According to r2SCAN+rVV10, a short-circuited Al(111)/wurtzite Al0.67Sc0.33N(0001)/Al(111) capacitor (8 cation planes thick, ordered alloy with zigzag chains of the rarer cation, fcc Al strained to fit the film, abrupt single-domain model, with 1/3 H added for each outermost cation at its top interface, polarized away from the top interface) (remark: not checked against measurements; an electrode reconstructed; an electrode reconstructed in the reference capacitor) has an electron barrier shift ΔΦe at the upper interface (nonstoichiometric minus stoichiometric) of 0.04 eV.

At the RPBE ΔSCF on r2SCAN+rVV10 geometries level, an N atom (in CH3N; bonded to C, and to 3 Mo of the surface) of the adsorbed product of the step NMe2* → NMe* + CH3* (earlier: NMe2 is adsorbed alone) on adsorbate-free Mo(110) (adsorption density 0.89 nm⁻²) (remark: its lab check passed, but had no case like this; the product may have lower forms) shows a N 1s BE (vs. EF, one-point calibration to experiment) of 397.39 eV.

At the a collision-limit estimate on ωB97M(2)//PBE0-D3(BJ) level, the gas-phase reaction TeI → Te + I (remark: not checked against measurements; spin-orbit coupling is treated only roughly) shows an upper-limit estimate of log10(k∞ / s⁻¹) at T = 200 °C of -5.1, an upper-limit estimate of log10(k∞ / s⁻¹) at T = 300 °C of -1.7 and an upper-limit estimate of log10(k∞ / s⁻¹) at T = 400 °C of 0.7.

At the DFT-HSE06 level, S on O's site in monoclinic ZrO2 [P21/c] (in its lowest form at each charge) (remark: the supercell may bias an open shell's anisotropy; not checked against measurements) shows a thermodynamic transition level ε(0/-1) relative to the valence band maximum at a hydrostatic volumetric strain of -1.5% of 5.157 eV, a thermodynamic transition level ε(0/-1) relative to the valence band maximum at a hydrostatic volumetric strain of +1.5% of 5.070 eV, a thermodynamic transition level ε(0/-1) relative to the valence band maximum under -2% biaxial strain in the (001) plane of 5.215 eV, a thermodynamic transition level ε(0/-1) relative to the valence band maximum under +2% biaxial strain in the (001) plane of 5.039 eV, a defect level E(0/-1) − Ev, uniaxially stressed along [100] to -1% strain of 5.157 eV and a defect level E(0/-1) − Ev, uniaxially stressed along [100] to +1% strain of 5.055 eV.